Computed values

crystal & space group & system & method & result \\
\hline
Au2CoSn & F-43m & - & optB88-vdW & density of states within about 0.2 eV of the Fermi energy 0.846 states/eV per atom; mean Fermi velocity ⟨v_F⟩ 3.578 10⁵ m/s; spin polarization P close to the Fermi level -48.82 %; largest on-site spin moment 1.172 μB \\
C12H16NiO2S8 & P-1 & at 4 GPa & vdW-DF3-opt2 & calculated band-gap energy 0.47 eV \\
MgPt4PdSb & P4/mmm & +1.5% biaxial strain in the (001) plane, other dimensions held & HSE06 & density of states within about 0.2 eV of the Fermi energy 0.264 states/eV per atom \\
NbW3S3Se5 & P3m1 & +2% biaxial strain in the (0001) plane, other dimensions held & rev-vdW-DF2 & density of states within about 0.4 eV of the Fermi energy 0.259 states/eV per atom; energy relative to the unstrained structure 10.94 meV/atom; ⟨σ_∥⟩ (tension positive) 4.445 GPa \\
TiV3Co4Si4 & Pm & - & PET-OMat-S (machine-learned potential) & atomic volume 12.3 Å³/atom \\
TiCuSi & P63/mmc & - & SevenNet-0 (machine-learned potential) & arithmetic mean of the Voigt and Reuss shear moduli 64.10 GPa; polycrystalline Young's modulus (Hill) 170.0 GPa; elastic stiffness coefficient c11 242.9 GPa; elastic stiffness coefficient c12 125.3 GPa; elastic stiffness coefficient c13 133.0 GPa; elastic stiffness coefficient c33 204.4 GPa \\
Ba6SnO8 & Fm-3m & +3% biaxial strain in the (001) plane & SCAN0 & calculated band-gap energy 3.51 eV \\
Ba2Sr2Se3Te & Pmmm & -2% biaxial strain in the (001) plane & r²SCAN & atomic volume 34.9 Å³/atom \\
Y4As3P & Pm-3m & - & HSE06 & calculated band-gap energy 0.00 eV \\
SrNi2Si2 & I4/mmm & - & vdW-DF3-opt2 & atomic volume 16.5 Å³/atom \\
VNiAs & Pnma & - & SevenNet-0 (machine-learned potential) & atomic volume 13.1 Å³/atom \\
CsBrF6 & R-3m & - & PBEsol+D3(BJ) & calculated smallest direct gap 3.881 eV \\